Computed values

1. L12 Pd₃Fe: GGA-PBE magnetic moment per atom 1.08 μB per atom; vs expt.: saturation moment per atom = 1.1 μB (Cu3Au type, atomically ordered, low temperature)
2. CrHf₂CN₂(112̄0) [P3m1, no. 156], d_slab = 9.5 Å: GGA-PBEsol magnetic moment per atom 0.21 μB per atom
3. ordered TiCl₁.₅Br₁.₅ [R3, no. 146], 2D sheet, 2L: r²SCAN+rVV10 magnetic moment per atom 0.25 μB per atom
4. wolframite-type nickel tungstate(001), d_slab = 4.9 Å: GGA-PBEsol magnetic moment per atom 0.33 μB per atom
5. CoFe [P21/m], (010) surface, 11.8 Å film: DFT-LDA magnetic moment per atom 2.15 μB per atom
6. ZrVSe2Te2 [Pm], sheet, 2 layers: PBE+D3(BJ) magnetic moment per atom 0.22 μB per atom
7. VSeTe [P3̄m1, no. 164]: DFT-LDA magnetic moment per atom 0.20 μB per atom
8. VGaSb [P3112], (0001) surface, 6.9 Å film: GGA-PBEsol (remark: doubtful) magnetic moment per atom 0.32 μB per atom
9. CoNiPt₂ [I4/mmm, no. 139]: GGA-PBE magnetic moment per atom 0.84 μB per atom
10. CuCrF₄(100) [Cmmm, no. 65], d_slab = 6.8 Å: GGA-PBEsol magnetic moment per atom 0.50 μB per atom
11. PtNi₂, thin (001)-oriented layer, film thickness ~12 Å, {110}-oriented with respect to the parent cubic axes, Cu in place of the outermost Ni: r²SCAN magnetic moment per atom 0.44 μB per atom
12. CoCu [P6̄m2, no. 187]: GGA-PBE magnetic moment per atom 0.80 μB per atom
13. MgFe₂O₃ [I4/mmm, no. 139]: GGA-PBEsol magnetic moment per atom 1.33 μB per atom
14. TaTiSi₂, thin (010)-oriented layer, ~10 Å thick, indexed on the ordered crystal's axes, outermost Ta replaced by V: r²SCAN magnetic moment per atom 0.31 μB per atom
15. MnCoGe₂ [C2/m, no. 12]: vdW-DF-cx magnetic moment per atom 0.18 μB per atom
16. VMnO₃ [R32, no. 155]: GGA-PBEsol magnetic moment per atom 1.20 μB per atom